Calculated properties

At the r2SCAN-D4//ωB97X-D3(BJ) level, gaseous NHF (name: fluorohydridonitrogen) (remark: not checked against measurements; a ground state's spin is unsure) shows an ionization energy (adiabatic) of 11.76 eV.
At the PBE0-D3(BJ)//ωB97X-D3(BJ) level, gaseous CoCl (name: cobalt monochloride) (remark: not checked against measurements) shows an ionization energy (adiabatic) of 8.59 eV, a VEA of 1.40 eV, an adiabatic electron affinity E_ea of 1.46 eV and a VDE (anion) of 1.70 eV.
According to B2GP-PLYP-D3(BJ)//ωB97X-D3(BJ), gaseous BH2(NMe2) (name: (dimethylamino)borane) (remark: not checked against measurements) has an ionization energy (adiabatic) of 9.16 eV.
At the CCSD(T)//ωB97X-D3(BJ) level, gaseous SnCl(NMe2) (name: chloro(dimethylamido)tin) (remark: not checked against measurements; a structure keeps a stray imaginary mode) shows an ionization energy (adiabatic) of 8.01 eV.
At the CCSD(T)//ωB97X-D3(BJ) level, gaseous IrI2 (name: iridium diiodide) (remark: not checked against measurements; a ground state's spin is unsure) shows an ionization energy (adiabatic) of 8.94 eV.
At the ωB97M-V//ωB97X-D3(BJ) level, gaseous SnCl2(SMe) (name: dichloro(methanethiolato)tin) (remark: not checked against measurements) shows an ionization energy (adiabatic) of 7.86 eV.
According to ωB97M-V//ωB97X-D3(BJ), gaseous Mo(iPrCp) (name: (isopropylcyclopentadienyl)molybdenum) (remark: not checked against measurements) has an adiabatic ionization energy (AIE) including structural rearrangement of the cation of 5.44 eV, a VEA of 0.78 eV, an adiabatic electron affinity E_ea of 0.97 eV and a VDE (anion) of 1.01 eV.
At the r2SCAN-D4//ωB97X-D3(BJ) level, gaseous IrCl3 (name: iridium trichloride) (remark: not checked against measurements; a ground state's spin is unsure) shows an ionization energy (adiabatic) of 9.19 eV, an adiabatic electron affinity E_ea of 3.10 eV and a VDE (anion) of 3.28 eV.